Computed values

[DFT-PBE] magnesium sulfide MgS (space group No. 186): a-axis lattice constant = 4.033 Å, lattice parameter c = 19.65 Å, crystallographic density D_x = 2.029 g cm⁻³, average nearest-neighbour interatomic distance = 2.464 Å, closest atom–atom distance = 2.461 Å [expt.: MgS (cubic, Fm-3m): density 2.68 g/cm³ (theoretical density)]
[PBE+D3(BJ)] lithium arsenide Li3As (space group No. 225), (110)-oriented surface, 15.2 Å film: EA = 2.83 eV
[DFT-PBE] ordered CdSe0.2Te0.8 (space group No. 160): electron band mass = 0.07 m0
[MACE-MPA-0+D3(BJ) (machine-learned potential)] magnesium zinc oxide MgZn2O3 (space group No. 4), neutral missing O atom (next to 4 Zn), 24-atom cell, from the pure elements: formation energy E_f = 4.41 eV
[DFT-PBEsol] zinc-blende Si0.5Ge0.5, substitutional B on the Si site, 1 in 16: a-axis lattice constant = 5.506 Å, mean dopant–neighbour distance over the 4 closest atoms = 2.122 Å, relative change in volume per atom = -2.705 %
[rev-vdW-DF2] IrPt4 (space group I4/m), Ga substituting for Pt, 25% Ga: DOS near E_F (about ±0.4 eV) = 0.966 states/eV per atom
[PET-OMAD-S (machine-learned potential)] GeSiCSn (space group R3m), P substituting for C, 1 in 7: substitutional energy = -1.21 eV
[HSE03] CsKClI (space group No. 123) (remark: doubtful: it includes the strain energy of another functional's geometry): mixing enthalpy with respect to P4/mmm K2ClI and P4/mmm Cs2ClI = 42.37 meV atom⁻¹
[MACE-MPA-0 (machine-learned potential)] HfZrSiN4 (space group No. 24): average volume per atom = 12.6 Å^3/atom
[DFT (LDA)] TiSn3S4Te3Se (space group No. 8): average volume per atom = 25.9 Å^3/atom
[PBE+D3(BJ)] Sn4S5Se3 (space group P3m1), neutral Sn-on-Se antisite (site 3 of 3), 36-atom cell, from the pure elements: formation energy E_f = 0.90 eV
[DFT-PBE] ZrV2O6H2, neutral missing vanadium atom in a sheet, 33-atom cell, from the pure elements (remark: doubtful): formation energy E_f = 6.75 eV
[PBE+SOC] yttrium scandium arsenide YScAs2 (space group No. 123), (110)-oriented surface, 11.2 Å film: calculated energy band gap = 0.00 eV
[DFT-PBEsol] C4Si (10-11) (space group No. 166), 4.8 Å film: calculated energy band gap = 0.00 eV
[DFT-PBEsol] cobalt nickel silicide CoNi3Si4 (space group No. 6), substitutional Ge on the Si site (site 3 of 4), 1 in 16: DOS near E_F (about ±0.4 eV) = 0.290 states/eV per atom
[DFT (LDA)] ordered AlP0.5Sb0.5 (010) (space group No. 8), 10.4 Å film: calculated direct band gap = 0.853 eV